Simulation summary

formula & method & result \\
\hline
O/Rh(111) system after a total O$_{2}$ exposure of 300 L at T = 600 K & r2SCAN (VASP) & differential adsorption energy ΔE$_{diff}$ of the last O adatoms -1.06 eV; average adsorption energy per O atom -1.78 eV \\
O-covered Pt(111) under a strain of -2.2% & PET-MAD (a learned potential) & E$_{ads}$(O) at 1/4 ML -1.94 eV; differential O adsorption energy from 1/4 to 1/2 ML -1.10 eV; E$_{ads}$(O) from 1/2 to 1 ML 0.229 eV; ν$_{⊥}$(O) at 1/4 ML 478 1/cm \\
Σ17(223) grain boundary in Cu with substitutional S at the tight site & PET-MAD (a learned potential) & mean segregation energy ΔE$_{seg}$ per point defect -0.0142 eV; grain boundary formation energy 0.704 J/m^2; GB expansion e$_{GB}$ 0.759 angstrom \\
oxygen on a monolayer of Re on Os(0001) at +2% strain & r2SCAN (our DFT code) & E$_{ads}$(O) at 1/4 ML -3.91 eV; differential O adsorption energy from 1/4 to 1/2 ML -3.68 eV; E$_{ads}$(O) from 1/2 to 1 ML -3.30 eV; ν$_{⊥}$(O) at 1/4 ML 540 1/cm \\